mBJ run on MnPbO4 (space group Cmmm), on the lattice of MnSnO4 finished: magnetization M = 0.50 μB/atom
optB86b-vdW run on NaLiSe2 (space group No. 194) finished: electron effective mass = 0.29 mₑ
DFT (PBE) run on Al2AsP (space group No. 156) finished: G_Hill = 41.97 GPa, Hill-averaged Young's modulus = 106.0 GPa, single-crystal elastic constant C11 = 136.6 GPa, single-crystal elastic constant C12 = 50.37 GPa, single-crystal elastic constant C13 = 35.74 GPa
r2SCAN meta-GGA run on CsSnI3 (space group P4/mbm) finished: cell length a = 8.672 Å, c = 6.336 Å, density ρ = 4.407 g/cm³, mean NN distance = 3.311 Å; vs measured: a = 8.718, c = 6.191 Å (tetragonal perovskite, 350 K)
PET-MAD-S 1.6 (machine-learned potential) run on GeIn2Te4, 2D sheet, in-plane strain: -1.5%, biaxial finished: strain energy per atom = 3.942 meV/atom, avg. in-plane σ2D (tension > 0) = -1.940 N/m
DFT (PBEsol) run on cupric oxide, 2D sheet finished: lowest zone-centre optic mode frequency (negative when imaginary) = 37.75 1/cm
DFT (PBEsol) run on Co3NiCu3Hg (space group No. 187) finished: density of states N(E) averaged over approximately EF ± 0.2 eV = 0.868 states/eV per atom, spin polarization ratio near the Fermi energy = -56.01 %, maximum atom-resolved spin moment = 1.552 μ_B
rSCAN run on β-brass (CuZn), P = 10 GPa finished: density of states N(E) averaged over approximately EF ± 0.2 eV = 0.226 states/eV per atom, average electron speed at the Fermi level = 14.25 10⁵ m/s
PBE+U run on HgV2O4 (space group No. 88) finished: magnetization M = 0.57 μB/atom
HSE06@PBE run on ReO3-type tungsten trioxide, (001) in-plane biaxial strain of -1.5% finished: computed band gap = 2.19 eV; vs measured: WO3 (P21/c): band gap 2.8 eV (n-type)
r2SCAN+rVV10 run on PtRu3GeSi3 (space group Pm) finished: ΔEf = -0.56 eV/atom
SevenNet-l3i5 (machine-learned potential) run on NaLiTa2O6 (space group No. 155) finished: ΔEf = -2.66 eV/atom